{"formula": "InGaZnO4 (amorphous)", "case": "reaction Ga-O + H2O → Ga-OH + H-O of one molecule with one Ga-O bond, attack at Ga with 4 O nearest neighbors, breaking a typical 1.84 Å bond to O, which has 2 Ga and 1 Zn neighbors and bond angles of 115° and 122° with that bond", "xc": "transition-state theory on r2SCAN+rVV10", "remark": "not checked against measurements; a learned potential made the glass; other bonds change too; includes the molecule's move from another atom, where it may react more easily; the attacked bond doesn't fully break; a higher saddle may lie on the way; no tunnelling or back reaction", "log10(A/s⁻¹) at 25 °C (ZPE term included in A)": 13.7, "log10(A/s⁻¹) at 400 °C (ZPE term included in A)": 13.5, "log10(A/s⁻¹) at 900 °C (ZPE term included in A)": 13.5}
{"formula": "reaction 2 Ni(iPr-dad)2(g) + 3 AlI3(g) → Ni2Al3(s) + 8 CH3CCH(g) + 8 HCN(g) + 15/2 H2(g) + 9 HI(g)", "case": "iPr-dad: 1,4-diisopropyl-1,4-diazabutadiene", "xc": "r2SCAN+rVV10//rev-vdW-DF2", "remark": "this method missed its lab check, putting depositions too far uphill", "electronic contribution to the reaction energy [eV]": 40.76, "reaction free energy ΔG(T = 200 °C, p_i = 1 bar for each gas) [eV]": 16.32, "reaction free energy ΔG(T = 300 °C, p_i = 1 bar for each gas) [eV]": 12.09, "reaction free energy ΔG(T = 400 °C, p_i = 1 bar for each gas) [eV]": 7.85}
{"formula": "Si(100)-(2×1) with one NH2 and one H on each dimer, all NH2 on the same side of the dimer row", "case": "recoil ejection of H from the surface, H atom 0.89 Å below the topmost atom, with 1 H-Si bond to the surface, recoil along the outward surface normal, 1.18 nm² cell, 0 K", "xc": "r2SCAN molecular dynamics", "remark": "not checked against measurements", "estimated outward kinetic energy of the ejected H atom after a recoil of 3.684 eV [eV]": 0.09, "estimated outward kinetic energy of the ejected H atom after a recoil of 5.189 eV [eV]": 1.64}
{"formula": "HfZrO4", "sg": "Pc", "case": "Al on Hf's site next to interstitial H, polar orthorhombic phase, Hf and Zr in alternate (001) planes, charge -1, spin 1/2, about C1 symmetry, nucleus: Al with 6 O at 1.88 to 2.04 Å, part of the defect, 3.96 Å from the atom with the most spin", "xc": "PBEsol on HSE06 geometries", "remark": "this charge is never the stable one", "aluminum-27 nuclear quadrupole coupling eQV_zz/h [MHz]": 3.18, "local spin population from Voronoi analysis [electrons]": 0.000}
{"formula": "amorphous Ga-Zn oxide (Ga:Zn = 5:1)", "case": "O atom (of a hydroxyl; neighbours Ga at 1.90 Å (which has 4 O), Ga at 1.90 Å (4 O); H at 0.969 Å; 0.97 Å from the defect) at interstitial H (charge +1; as a hydroxyl; nearest metals Ga at 2.5 Å, Ga at 2.5 Å, Ga at 2.8 Å, Zn at 3.1 Å and Zn at 3.3 Å), 1 eV broadening, energy scale calibrated to ZnO's measured peak", "xc": "LAK with a full core hole on r2SCAN geometries", "remark": "such values missed their lab check; a learned potential made the glass", "X-ray absorption onset E_onset at the O K edge (0.25 Mb criterion) [eV]": 534.63, "centre of gravity of the oxygen K-edge X-ray absorption spectrum over 528–548 eV [eV]": 539.61, "E_peak (O K-edge XAS, peak 1 of 2) [eV]": 536.2, "O K-edge absorption peak energy (2nd of 2 peaks) [eV]": 539.5}
{"formula": "TiN", "sg": "No. 225", "case": "ordered Al-for-Ti substitution (1 per 8 Ti sites), neutral Ti7AlN8 cell of symmetry Fm-3m", "xc": "DFT (PBEsol)", "lattice constant a_avg expressed for the parent unit cell [angstrom]": 4.188}
{"formula": "wurtzite ZnO with Cd on 25% of the cation sites", "case": "(0001) film at -3% biaxial strain, one quasi-random Zn36Cd12O48 cell", "xc": "r2SCAN+rVV10", "remark": "not checked against measurements", "kt2 (electromechanical coupling) [%]": 5.0}
{"formula": "five-coordinate site of ScF3(100)", "case": "reaction Sc(CH3COO)2* + F* → Sc vacancy + ScF(CH3COO)2(g) at a top Sc atom (originally bonded to 5 F), in-plane supercell area: 1.62 nm2", "xc": "RPBE//r2SCAN+rVV10", "remark": "not checked against measurements; a state may be metastable; includes a rearrangement of the surface; the vacancy's form may be peculiar to r2SCAN+rVV10", "etch product desorption energy [eV]": 3.98}
{"formula": "cubic Sc2O3", "sg": "Ia-3", "case": "N on O's site next to Zr on Sc's site, charge -2, on the Sc site with 6 O at 2.08 to 2.16 Å", "xc": "DFT (r2SCAN)", "remark": "such values missed their lab check, which had only other elements", "initial-state Sc 2p BE shift vs. pristine bulk (one atom, 2.4 Å from defect center) [eV]": -0.82, "initial-state Sc 2p BE shift vs. pristine bulk (one atom, 2.5 Å from defect center) [eV]": -0.84, "initial-state Sc 2p BE shift vs. pristine bulk (one atom, 2.6 Å from defect center) [eV]": -0.71, "initial-state Sc 2p BE shift vs. pristine bulk (one atom, 3.5 Å from defect center) [eV]": -0.55, "Sc 2p ΔBE (initial state, defective minus perfect crystal, 2-atom average at 3.6 Å from the defect center) [eV]": -1.02, "initial-state Sc 2p BE shift vs. pristine bulk (one atom, 4.0 Å from defect center) [eV]": -0.63}
{"formula": "amorphous 10:1:1 indium-gallium-zinc oxide", "case": "O atom (neighbours In at 2.12 Å (which has 6 O), In at 2.15 Å (5 O), In at 2.20 Å (6 O), In at 2.27 Å (5 O)), defect-free quenched configuration #7, spectral broadening 1 eV, measured ZnO peak used as the energy calibration standard", "xc": "LAK with a full core hole on r2SCAN geometries", "remark": "not checked against measurements; a learned potential made the glass", "O K-edge absorption cross section at the 1st of 2 peaks [Mb]": 1.14, "X-ray absorption cross-section σ at the 2nd of 2 O K-edge peaks [Mb]": 0.69}
{"formula": "ferroelectric orthorhombic HfO2", "case": "Ti_Hf–Zr_Hf center, charge -1, spin 1/2, about C1 symmetry, nucleus: O with 2 Hf at 2.02 to 2.10 Å and 1 Ti at 2.10 Å, 2.1 Å from the atom with the most spin", "xc": "hybrid DFT (HSE06)", "remark": "the electron may be partly the host's own", "isotropic part of the ¹⁷O hyperfine tensor [MHz]": 3.04, "anisotropic ¹⁷O hyperfine coupling constant b (A∥ = a + 2b) [MHz]": -1.40, "quadrupolar coupling constant χ of oxygen-17 [MHz]": 1.55, "η_Q": 0.55, "local spin population from Voronoi analysis [electrons]": 0.008, "p-projected spin magnetization within the atom's PAW sphere [electrons]": -0.003}
{"formula": "regular Si atom (as a self-trapping site) near the interface of HfO2/SiO2 on Si(001) (model 2)", "case": "1.6 Å into the amorphous SiO2 from interface 3, the second interface of SiO2 with HfO2, at a site bonded to 4 O, Fermi level at the VBM of Si", "xc": "hybrid DFT (HSE06)", "remark": "one site in one model; not checked against measurements", "charge-state 0 formation energy measured from the as-built neutral site [eV]": 0.00}
{"formula": "NiSi2", "sg": "No. 225", "case": "W randomly substituted for Ni, 5.8 defects per 100 lattice sites, i.e. 17% of the Ni sublattice", "xc": "DFT (PBEsol)", "typical nearest-neighbour W–W separation [angstrom]": 3.39, "typical separation of W from its nearest Ni neighbour [angstrom]": 3.88, "typical separation of W from its nearest Si neighbour [angstrom]": 2.44, "typical nearest-neighbour Ni–Ni separation [angstrom]": 3.67, "typical separation of Ni from its nearest Si neighbour [angstrom]": 2.29, "typical nearest-neighbour Si–Si separation [angstrom]": 2.59}
{"formula": "N_Si near the nitrided SiO2/4H-SiC(11-20) interface", "case": "2.3 Å on the 4H-SiC side of interface 1", "xc": "TASK", "remark": "one site in one model; shallow levels aren't counted; includes a wider rearrangement of the stack", "stable charge state q at E_F = E_V (4H-SiC) [e]": 1, "thermodynamically stable charge state with the Fermi level at the 4H-SiC CBM [e]": 0.00}
{"formula": "amorphous In-Ga-Zn oxide (In:Ga:Zn = 1:2:1)", "case": "O atom (bonded to 1 In and 2 Ga at 1.86 to 2.21 Å), defect-free, quenched sample 6", "xc": "HSE06 on r2SCAN geometries", "remark": "such values missed their lab check; a learned potential made the glass", "oxygen-17 quadrupolar coupling C_Q [MHz]": 4.63}
{"formula": "Ge(111):H with one H on every top-layer Ge atom, after uptake of 2.4 HCl per nm²", "case": "removal of one surface atom as GeCl2(g), in-plane supercell area: 1.25 nm2", "xc": "r2SCAN+rVV10", "remark": "not checked against measurements; a rebuilt layer, which a real surface needn't reach; an upper bound", "E_rem, lowest value among the sites found, any ligands sourced from the surface [eV]": 3.16}
{"formula": "antipolar orthorhombic (Pbca) Hf0.5Zr0.5O2 with La on 6.25% of the cation sites and Cl on 3.12% of the anion sites", "case": "stress-free, one quasi-random Hf15Zr15La2O62Cl2 cell", "xc": "DFT (r2SCAN)", "remark": "not checked against measurements", "short lattice constant of the pseudocubic cell [angstrom]": 5.093, "middle pseudocubic lattice parameter [angstrom]": 5.148, "longest edge of the pseudocubic cell [angstrom]": 5.316}
{"formula": "the reaction Ru(cymene)(chd)* → Ru(cyclo[CH2CHCHCHCHCH])(cymene)* + H* on Ru(10-15) precovered with 0.6 cymene per nm²", "case": "1.69 nm² cell, chd: 1,3-cyclohexadiene, cymene: p-cymene", "xc": "harmonic transition-state theory on optB88-vdW//rev-vdW-DF2", "remark": "the same calculation in rev-vdW-DF2 missed its lab check on clean surfaces' barriers; an adsorbate's ring lies on the surface, and has nearly left its metal; it may split as it lands; the barrier may be far too high, as the path may not begin at the reactant's lowest pose; the layer rearranges into a higher form than its reference, and a lower one may exist; the search may have missed a lower arrangement of the layer; may be too fast, as any rise to the separated fragments isn't counted", "log₁₀ of the forward rate constant k_f (s⁻¹) at 200 °C": 7.0, "log₁₀ of the forward rate constant k_f (s⁻¹) at 300 °C": 8.1, "log₁₀ of the forward rate constant k_f (s⁻¹) at 400 °C": 8.9}
{"formula": "6-cation-layer brookite TiO2(001) slab in vacuum", "case": "Miller indices refer to a 9.2 × 5.4 × 5.1 Å cell, 1 O per 50 Å² cell on each surface replaced by 2 Cl each", "xc": "PBEsol on r2SCAN+rVV10 geometries", "remark": "not checked against measurements", "E_surf (mean of both faces, relative to the crystal and free HCl and H2O at 0 K) [J m-2]": 0.54, "surface reaction energy for HCl on the bare film, per O swapped for 2 Cl with H2O eliminated (negative if downhill) [eV]": -1.548, "abs(E_vac(top face) − E_vac(bottom face)) [eV]": 0.00}
{"formula": "amorphous gallium-zinc oxide (2:1 Ga:Zn)", "case": "O atom (bonded to 2 Ga and 1 Zn at 1.84 to 1.93 Å), melt-quench model no. 8, without defects", "xc": "HSE06 on r2SCAN geometries", "remark": "such values missed their lab check; a learned potential made the glass", "oxygen-17 quadrupolar coupling C_Q [MHz]": 5.51}
{"formula": "zinc-blende GaAs", "sg": "No. 216", "case": "C_As–V_Ga center, N↑ − N↓ equivalent to 1 μB at q = -1 and 2 μB at q = -2, higher-lying local minimum at q = -1", "xc": "DD-r2SCAN", "remark": "may be a broken-symmetry spin state; the pair isn't bound at some charges; such values missed their lab check", "vertical emission energy for radiative electron capture at charge state -1 [eV]": 0.80, "vertical photoionization energy for hole emission from charge state -1 [eV]": 0.55}
{"formula": "Ga2O3 (amorphous)", "case": "reaction Ga-O + HCl → Ga-Cl + H-O of one molecule with one Ga-O bond, averaged over 3 representative bonds", "xc": "rev-vdW-DF2 on r2SCAN+rVV10 geometries", "remark": "the same calculation in r2SCAN+rVV10 missed its lab check on reaction energies; a learned potential made the glass; the search is unsure in glasses with a metal; at some sites the attacked bond doesn't fully break; at some sites it includes a lasting rearrangement of the glass", "reaction energy ΔE referenced to the isolated molecule and the bare glass, negative if favorable [eV]": 0.89}
{"formula": "OH-terminated amorphous SiO2 (4.1 OH nm⁻²)", "case": "etch step (*O)3SiF + HCl(g) + NH3(g) → (*O)2SiClF + *OH + NH3(g) (HCl breaking the Si-O back bond, with NH3 as the proton's relay), at the silicon atom that originally has one 1.58 Å Si-F bond and 1.60, 1.61 and 1.63 Å Si-O bonds, losing the 1.63 Å bond, 1.45 nm² per cell", "xc": "HSE06-D3(BJ)//r2SCAN+rVV10", "remark": "r2SCAN+rVV10 missed its lab check on barriers; a higher saddle may lie on the way; one patch of a glass that a learned potential made; one site of one small amorphous model; the reference surface relaxed to a lower form; the saddle covers only a later part of the step; the saddle covers only part of the step; the surface is metastable, as it has a lower form", "E_a,rev (from adsorbed products) [eV]": 1.55}
{"formula": "TaF5(ads) → TaF4(ads) + F(ads) on TaSi2(10-12) (Si termination, Si precoverage 15.7 nm⁻²)", "case": "periodic surface cell of 1.53 square nanometres", "xc": "r2SCAN+rVV10//rev-vdW-DF2", "remark": "the same calculation in rev-vdW-DF2 missed its lab check on clean surfaces' barriers; the layer has a lower arrangement that the search missed; the surface itself rearranges; the layer is metastable", "saddle-point energy with respect to the gaseous reactant [eV]": -1.16, "TS energy shift, covered minus clean surface, gas-referenced [eV]": -0.66}
{"formula": "Co", "sg": "P63/mmc", "case": "in biaxial tension in (0001), equal strains in the plane, free along its normal", "xc": "DFT (r2SCAN)", "in-plane Cauchy stress (σ_1 + σ_2)/2 under 13% biaxial strain [GPa]": 21.3, "in-plane Cauchy stress (σ_1 + σ_2)/2 under 14% biaxial strain [GPa]": 20.3}
{"formula": "gaseous Ir(MeCp)(C2H4)2", "case": "name: bis(ethylene)(methylcyclopentadienyl)iridium", "xc": "G0W0@ωB97X-D3(BJ)//ωB97X-D3(BJ)", "remark": "not checked against measurements", "electron binding energy of occupied level 19, numbered downward from the highest with degenerate levels taken together [eV]": 15.8, "electron binding energy of occupied level 20, numbered downward from the highest with degenerate levels taken together [eV]": 17.1, "electron binding energy of occupied level 21, numbered downward from the highest with degenerate levels taken together [eV]": 17.9, "electron binding energy of occupied level 22, numbered downward from the highest with degenerate levels taken together [eV]": 18.3, "electron binding energy of occupied level 23, numbered downward from the highest with degenerate levels taken together [eV]": 18.6, "electron binding energy of occupied level 24, numbered downward from the highest with degenerate levels taken together [eV]": 19.0}
{"formula": "Si dangling bond bonded to two O atoms and one Si atom near the interface between SiO2 and Si(001) in model 2", "case": "0.9 Å into the amorphous SiO2 from interface 1, total charge 0, reaction: Si-Cl + H2O → Si-OH + HCl", "xc": "HISS", "remark": "one path at one site in one model; not checked against measurements", "forward energy barrier [eV]": 1.53, "reverse energy barrier [eV]": 1.77, "energy of reaction (final minus initial state) [eV]": -0.24}
{"formula": "CH2CHCH2-precovered Mo(110) (2.7 CH2CHCH2 per nm²) with adsorbed CH3CH2OH", "case": "periodic surface cell of 1.12 square nanometres", "xc": "rev-vdW-DF2", "remark": "this method missed its lab check on clean surfaces", "adsorption energy E_ads (negative = bound) [eV]": -0.67, "ΔE_ads relative to the clean surface (positive = weaker adsorption) [eV]": 0.25}
{"formula": "orthorhombic Hf0.5Zr0.5O2(100)/amorphous SiO2 stack", "case": "Zr atom (bonded to 6 O at 2.06 to 2.21 Å and 1 F at 2.07 Å; bonded to the added F; 1.6 Å into the orthorhombic Hf0.5Zr0.5O2 from the interface) at an O vacancy with added F (charge +1; 0.7 Å into the orthorhombic Hf0.5Zr0.5O2 from the interface) in a stack", "xc": "PBEsol ΔSCF on HSE06 geometries", "remark": "atoms' shifts narrowly missed their lab check; one small model of the interface; the alloy is an ordered stand-in", "Zr 3d core-level shift vs. the average line in pristine orthorhombic Hf0.5Zr0.5O2 [eV]": 0.43, "initial-state part of the Zr 3d shift relative to the mean line inside the orthorhombic Hf0.5Zr0.5O2 without the defect [eV]": 0.30, "core-hole screening contribution to the Zr 3d BE shift, referenced to the average over interior sites of defect-free o-Hf0.5Zr0.5O2 [eV]": 0.13}
{"formula": "S-covered (5.1 per nm²) rearranged C54-TiSi2(001), starting from the bare surface", "case": "in-plane supercell area: 1.57 nm2", "xc": "RPBE//r2SCAN+rVV10", "remark": "a rebuilt layer, which a real surface needn't reach", "work function [eV]": 4.42, "ΔΦ relative to the unmodified surface [eV]": 0.12}
{"formula": "Ta3N5 (amorphous)", "case": "reaction Ta-N + HBr → Ta-Br + H-N of one molecule with one Ta-N bond, molecule-free starting geometry, one bond chosen for a low-lying saddle point: length 1.93 Å, target Ta attached to 6 N, departing N attached to 2 Ta at 145° relative to the bond", "xc": "r2SCAN+rVV10", "remark": "a learned potential made the glass", "net Bader charge of the tantalum atom under attack [e]": 2.58, "QTAIM charge of the leaving N atom [e]": -1.31}
{"formula": "Zn adatom on a free-standing 1T-HfS2 monolayer with a nearest-neighbour S divacancy across the layer, one vacancy in the top and one in the bottom face", "xc": "HSE06+rVV10 on r2SCAN+rVV10 geometries", "remark": "the same calculation in r2SCAN+rVV10 missed its lab check", "energy relative to an adatom on the pristine sheet at its deepest site [eV]": -0.95}